monoclinic CdZn3O4 (Pm), (001)-plane biaxial strain: +3%
functional: PBE
first-shell Cd bond distance (max.): 2.247 Å
perpendicular strain ε_⊥ along the (001) normal: -3.253 %